Simulation summary

Formula, Space group, Case, Theory, Remark, Result
Ti11PdIr4, Cc, far pair, PET-OMAD-S (machine-learned potential), "doubtful: the cell, or its vacuum, may be too small for this result", energy of the pair relative to the two isolated defects 0.137 eV
Ca3Y(100) surface, #129, 9.4 Å thick film, HISS, -, WF 2.81 eV
Sc2S3, Fddd, "Nb substituting for Sc (site 1 of 2), 1 in 16", GGA-PBEsol, doubtful, substitution energy E_sub 2.63 eV
Li5NbO5, #15, -, HSE, -, cell parameter a 5.650 angstrom; lattice parameter b 9.213 angstrom; unit cell dimension c 8.946 angstrom
TiMo2Se6, P3m1, "Sb substituting for Se (site 6 of 6), 1 in 24", r2SCAN+rVV10, -, DOS within ~0.4 eV of EF 0.325 states/eV per atom
TiRu2Pt2Al3(110) surface, #99, 4.4 Å thick film, GGA-PBEsol, -, surface energy γ 2.02 J/m²
TaWMo2S8, #6, "neutral tungsten antisite on the molybdenum site (site 2 of 2), calculated in a cell of 24 atoms", r2SCAN+D3(BJ), -, mean radial displacement of the defect's first coordination shell (positive outward) -0.003 angstrom; maximum host-atom displacement Δr_max 0.006 angstrom
Ga3PAs2, #9, -, PBEsol+D3(BJ), doubtful: it includes the strain energy of another functional's geometry, formation enthalpy -0.29 eV atom⁻¹
beta′-MoO3, P21/c, "Mn substituting for Mo (4-fold site), 1 in 8", HSE, doubtful: it includes the strain energy of another functional's geometry, substitution energy E_sub 6.41 eV
Nb2Mo2O11, #166, "two-dimensional structure, thickness of 2 layers", r2SCAN+D3(BJ), -, me* 0.57 mₑ
Y3TaO7, Cmcm, "Hf substituting for Y (8-fold site), 1 in 12", r2SCAN+D3(BJ)-ATM, -, calculated largest Eg near the Fermi energy 2.933 eV; calculated highest occupied to lowest unoccupied eigenvalue gap 0.789 eV
Cs2SiH6, #164, "neutral cesium interstitial, 54-atom supercell, elemental reference states", WC, doubtful: it includes the strain energy of another functional's geometry, defect formation enthalpy ΔHf 3.28 eV
ordered ScSe0.2S0.8, #166, "chlorine at the selenium position, 1 of 4 replaced", HSE, -, DOS within ~0.4 eV of EF 0.432 states/eV per atom
Y2Pt6Al, -, "slab model of the (001) surface, approximately 12 Å thick, indexed in the ordered unit cell, with Pd on the outermost Pt sites", GGA-PBEsol, -, WF 4.45 eV
BaRu2O6, P-31m, "(11-20) surface, 10.6 Å film", r²SCAN, -, DOS within ~0.2 eV of EF 0.498 states/eV per atom
SnPt2Se6, P-31m, "sheet, 1 layer", HSEsol, -, calculated lowest direct band-gap energy E_dir 2.454 eV; orientationally averaged effective hole mass (harmonic average) 0.511 mₑ
Ti2TaNbTe2, #99, -, HSE06+D3(BJ), -, calculated band-gap energy 0.00 eV
Ba2Pd3Ga4Sn, #21, "potassium at the barium position, 1 of 6 replaced", r²SCAN, -, DOS within ~0.4 eV of EF 0.481 states/eV per atom
In3BAs2Sb2(010) surface, #8, 10.5 Å thick film, GGA-PBEsol, -, surface energy γ 0.44 J/m²
MnRu7Si4, #8, near pair, HSE, -, DOS within ~0.4 eV of EF 0.421 states/eV per atom; spin polarization P close to the Fermi level -0.09 %; net spin magnetisation per cell 6.235 Bohr magnetons; maximum spin magnetic moment on a single atom 3.807 Bohr magnetons
Ba2CdBi2(100) surface, #36, 10.0 Å thick film, HSE, -, IP 3.77 eV
MgTa2Pd9, #123, "scandium at the tantalum position, 1 of 8 replaced", PET-OMat-S (machine-learned potential), -, substitution energy E_sub -1.89 eV
Sr2ScRuO6, C2/m, "neutral O vacancy (5-fold site), 30-atom cell", GGA-PBEsol, not the ground state, calculated highest occupied to lowest unoccupied eigenvalue gap 0.000 eV
aluminum oxychloride, #29, -, rVV10, -, orientationally averaged effective hole mass (harmonic average) 1.576 mₑ